Relaxed structures from a DFT study of Co on Al's site in AlN (P63mc)

They can include metastable forms, forms that only their symmetry keeps from distorting, and reference structures, such as a clean host or a free molecule. Many lattices were held, and may come from another functional. Learned potentials proposed many of the starting structures, and made any amorphous part.

A supercell with the defect (79 Al, 1 Co and 80 N atoms, net moment 4 μB), relaxed in HSE06:
160
Lattice="-12.4285 0 0 6.2142 -5.3817 9.9579 -1.5536 13.4542 0" pbc="T T T"
Al -12.441 1.803 0.006
Al -9.321 1.797 0.001
Al -6.215 1.795 0
Al -3.111 1.797 0
Al -10.877 4.484 0
Al -7.767 4.485 0
Al -4.662 4.485 0
Al -1.558 4.488 0.001
Al -12.43 7.174 0
Al -9.319 7.17 0.001
Al -6.214 7.176 0
Al -3.109 7.175 0
Al -10.871 9.849 0.007
Al -7.767 9.865 0.001
Al -4.661 9.868 0
Al -1.556 9.864 0
Al -9.307 12.562 0.007
Al -6.214 12.559 0.002
Al -3.118 12.563 0.005
N -10.865 -0.901 1.95
N -7.762 -0.897 1.905
N -4.659 -0.897 1.902
N -1.552 -0.897 1.903
N -9.32 1.795 1.9
N -6.214 1.793 1.901
N -3.107 1.794 1.902
N -0.001 1.794 1.904
N -10.876 4.483 1.901
N -7.767 4.484 1.901
N -4.661 4.484 1.901
N -1.555 4.485 1.902
N -9.32 7.172 1.902
N -6.214 7.175 1.901
N -3.107 7.175 1.901
N -0.001 7.175 1.901
N -10.872 9.861 1.904
N -7.767 9.866 1.902
N -4.66 9.867 1.901
N -1.553 9.865 1.899
Al -10.871 0.902 2.492
Al -7.767 0.897 2.492
Al -4.66 0.897 2.491
Al -1.553 0.897 2.493
Al -9.321 3.589 2.489
Al -6.214 3.587 2.489
Al -3.107 3.588 2.49
Al -0.001 3.589 2.491
Al -10.876 6.278 2.489
Al -7.767 6.278 2.49
Al -4.66 6.278 2.489
Al -1.554 6.279 2.49
Al -9.319 8.966 2.49
Al -6.213 8.969 2.489
Al -3.107 8.969 2.489
Al 0 8.969 2.491
Al -10.863 11.654 2.498
Al -7.763 11.66 2.492
Al -4.659 11.661 2.491
Al -1.554 11.656 2.491
N -9.316 -1.796 4.397
N -6.213 -1.793 4.391
N -3.107 -1.793 4.391
N -0.002 -1.795 4.394
N -7.768 0.898 4.392
N -4.661 0.897 4.392
N -1.554 0.898 4.393
N 1.553 0.901 4.394
N -9.322 3.588 4.389
N -6.213 3.587 4.389
N -3.107 3.588 4.391
N -0.001 3.589 4.392
N -7.767 6.279 4.391
N -4.66 6.278 4.39
N -1.554 6.279 4.391
N 1.552 6.279 4.389
N -9.321 8.969 4.389
N -6.214 8.97 4.39
N -3.106 8.969 4.389
N 0 8.97 4.392
Al -7.766 -0.896 4.982
Al -4.66 -0.897 4.98
Al -1.554 -0.897 4.981
Al 1.554 -0.897 4.975
Al -9.321 1.795 4.981
Al -6.214 1.794 4.98
Al -3.107 1.794 4.98
Al -0.001 1.795 4.981
Al -7.768 4.483 4.976
Al -4.661 4.484 4.978
Al -1.554 4.485 4.98
Al 1.553 4.485 4.979
Al -9.323 7.176 4.975
Al -6.213 7.175 4.977
Al -3.107 7.176 4.978
Al 0 7.175 4.979
Al -7.769 9.867 4.976
Al -4.659 9.867 4.976
Al -1.554 9.866 4.981
Al 1.554 9.864 4.982
N -6.219 -3.587 6.874
N -3.105 -3.587 6.875
N -0.001 -3.589 6.881
N 3.105 -3.589 6.881
N -7.768 -0.896 6.882
N -4.661 -0.898 6.881
N -1.554 -0.897 6.881
N 1.553 -0.897 6.878
N -6.214 1.793 6.881
N -3.107 1.793 6.881
N -0.001 1.794 6.881
N 3.107 1.794 6.881
N -7.768 4.481 6.874
N -4.661 4.483 6.879
N -1.554 4.484 6.881
N 1.554 4.485 6.88
N -9.325 7.178 6.873
N -6.213 7.175 6.879
N -3.107 7.176 6.879
N -0.001 7.175 6.88
Al -6.216 -1.794 7.47
Al -3.107 -1.794 7.469
Al 0 -1.793 7.467
Al 3.106 -1.793 7.467
Al -7.768 0.898 7.469
Al -4.661 0.896 7.469
Al -1.553 0.897 7.469
Al 1.553 0.897 7.468
Al -6.215 3.588 7.468
Al -3.107 3.586 7.47
Al 0 3.588 7.469
Al 3.107 3.588 7.469
Al -7.773 6.278 7.455
Al -4.659 6.277 7.464
Al -1.553 6.279 7.469
Al 1.553 6.28 7.468
Al -6.216 8.974 7.456
Al -3.108 8.97 7.468
Al -0.001 8.969 7.469
Al 3.106 8.97 7.468
N -4.675 -4.436 9.349
N -7.815 6.265 9.344
N -1.555 -4.484 9.37
N 1.551 -4.483 9.37
N 4.655 -4.481 9.37
N -6.221 -1.786 9.37
N -3.106 -1.79 9.37
N 0 -1.793 9.369
N 3.105 -1.792 9.369
N -4.661 0.897 9.37
N -1.552 0.896 9.37
N 1.553 0.897 9.369
N 4.658 0.9 9.37
N -6.215 3.588 9.369
N -3.103 3.58 9.371
N 0.001 3.588 9.37
N 3.105 3.586 9.369
N -4.614 6.248 9.368
N -1.548 6.279 9.37
N 1.548 6.28 9.369
Co -6.205 7.171 9.943
